{"compound": "β-Ga2O3", "system": "Br_O center, threefold-coordinated O site with two octahedral Ga neighbors, +1 charge state", "method": "r²SCAN", "Br off-site displacement Δr [Å]": 0.42}